DFT results

Within HSE06 on r2SCAN geometries, a Zn atom (bonded to 4 O; to 5 O without the defect; 2.24 Å from the defect) at an O vacancy (charge 0; the missing O was bonded to 1 In and 3 Zn; nearest metals In at 1.5 Å, Zn at 2.0 Å, Zn at 2.1 Å, Zn at 2.2 Å and Ga at 3.9 Å) in amorphous InGaZnO4 (remark: such values missed their lab check; a learned potential made the glass) is found to have a C_Q (e²qQ/h) of ⁶⁷Zn of -16.2 MHz. Within LAK on r2SCAN geometries, a Zn atom (bonded to 4 O; 3.15 Å from the defect) at an O vacancy holding two H (charge 0; as two H on metals; the missing O was bonded to 2 In and 2 Zn; nearest metals Zn at 1.9 Å, Zn at 2.3 Å, In at 2.4 Å, In at 2.6 Å and Zn at 2.7 Å) in a-In-Zn-O (cation ratio In:Zn = 1:3) (remark: such values missed their lab check; a learned potential made the glass; includes a lasting rearrangement of the glass) is found to have a C_Q (e²qQ/h) of ⁶⁷Zn of 20.8 MHz. A Zn atom (bonded to 4 O; 3.53 Å from the defect) at interstitial H (charge -1; as H on metal; nearest metals In at 1.9 Å, In at 1.9 Å, In at 2.4 Å, Zn at 2.7 Å and In at 3.0 Å) in amorphous 10:1:1 indium-gallium-zinc oxide was studied in LAK on r2SCAN geometries (remark: such values missed their lab check; a learned potential made the glass; usually not the lowest form at this charge; the sign means little, as η is near 1), where its C_Q (e²qQ/h) of ⁶⁷Zn equals 22.3 MHz. Within DFT-r2SCAN, a Zn atom (bonded to 4 O; 2.51 Å from the defect) at interstitial H (charge -1; as a hydroxyl; nearest metals Zn at 2.4 Å, Zn at 2.5 Å, Zn at 2.5 Å, Zn at 2.5 Å and Zn at 2.6 Å) in a-In-Zn-O (cation ratio In:Zn = 1:5) (remark: such values missed their lab check; a learned potential made the glass; it may ionize in a larger cell; metals trap two of the electrons, and in HSE06 such forms are almost never as stable as charge +1) is found to have a C_Q (e²qQ/h) of ⁶⁷Zn of -22.4 MHz and a quadrupole asymmetry parameter η of 0.77. Within r2SCAN with semicore states, a Zn atom (bonded to 4 O at 1.89 to 2.12 Å) in a-Ga-Zn-O (cation ratio Ga:Zn = 1:1) (defect-free, quenched sample 2) (remark: such values missed their lab check; a learned potential made the glass) is found to have a C_Q (e²qQ/h) of ⁶⁷Zn of -18.3 MHz. Within HSE06 on r2SCAN geometries, a Zn atom (bonded to 5 O; 3.20 Å from the defect) at an O vacancy holding one H (charge -1; as H on metal; the missing O was bonded to 1 In, 2 Ga and 1 Zn; nearest metals Ga at 1.6 Å, In at 1.8 Å, Ga at 2.1 Å, Zn at 2.6 Å and Zn at 3.6 Å) in amorphous In-Ga-Zn oxide (In:Ga:Zn = 1:2:1) (remark: such values missed their lab check; a learned potential made the glass; metals trap two of the electrons, and in HSE06 such forms are almost never as stable as charge +1) is found to have a C_Q (e²qQ/h) of ⁶⁷Zn of -21.6 MHz. A Zn atom (bonded to 5 O; 3.77 Å from the defect) at interstitial H (charge -1; as a hydroxyl; nearest metals Zn at 2.5 Å, Zn at 2.5 Å, Zn at 2.5 Å, Zn at 2.6 Å and Zn at 3.1 Å) in amorphous In-Ga-Zn oxide (In:Ga:Zn = 1:1:4) was studied in DFT-r2SCAN (remark: such values missed their lab check; a learned potential made the glass; metals trap two of the electrons, and in HSE06 such forms are almost never as stable as charge +1), where its C_Q (e²qQ/h) of ⁶⁷Zn equals 17.2 MHz and its quadrupole asymmetry parameter η equals 0.33. Within HSE06 on r2SCAN geometries, a Zn atom (bonded to 3 O; to 4 O without the defect; 3.77 Å from the defect) at an O vacancy holding one H (charge -1; as H on metal; the missing O was bonded to 1 In, 1 Ga and 1 Zn; nearest metals Zn at 1.8 Å, In at 1.8 Å, In at 2.8 Å, In at 2.9 Å and Ga at 3.1 Å) in amorphous 4:2:3 indium-gallium-zinc oxide (remark: such values missed their lab check; a learned potential made the glass; metals trap two of the electrons, and in HSE06 such forms are almost never as stable as charge +1) is found to have a C_Q (e²qQ/h) of ⁶⁷Zn of 47.9 MHz.